Simulation summary

At the r2SCAN level, CaHe2TiF6 (No. 225) shows an E_f of -3.13 eV/atom.
At the r2SCAN level, Ag2LaInSi (No. 107) shows an E_f of -0.42 eV/atom.
According to AM05, Zr6AlGa2C3 (No. 12) (remark: doubtful: it includes the strain energy of another functional's geometry) has an E_f of -0.73 eV/atom.
At the r2SCAN+D3(BJ) level, NaLiCdO2 (No. 12) shows an E_f of -1.54 eV/atom.
At the PBEsol level, Ca2PtAuP2 (No. 187) shows an E_f of -1.03 eV/atom.
According to vdW-DF-cx, ordered Mg0.8Zn0.2Se (No. 160) (remark: doubtful: it includes the strain energy of another functional's geometry) has an E_f of -1.12 eV/atom.
According to SevenNet-l3i5 (machine-learned potential), NaGaGe (No. 194) has an E_f of -0.16 eV/atom.
At the r2SCAN level, beta-trilithium antimonide shows an E_f of -0.75 eV/atom.
According to r2SCAN+SOC, NaLiCdSnTe4 (No. 82) has an E_f of -0.66 eV/atom.
According to MACE-MPA-0+D3(BJ) (machine-learned potential), ScY3Ga2N6 (P3m1) has an E_f of -1.22 eV/atom.
According to HSE06, ordered W1.5Mo1.5Al (No. 115) has an E_f of 0.10 eV/atom.
At the rVV10 level, CaRu2GeAs (No. 107) shows an E_f of -0.52 eV/atom.
At the LDA level, Ca4AlAs (No. 123) shows an E_f of -0.55 eV/atom.
At the r2SCAN level, CsKAg2Te2 (P-3m1) shows an E_f of -0.78 eV/atom.
According to PET-OMAD-S (machine-learned potential), Ca3Mg3Ga2 (No. 189) has an E_f of -0.24 eV/atom.
At the r2SCAN level, Zr6PtAl2 (No. 189) shows an E_f of -0.55 eV/atom.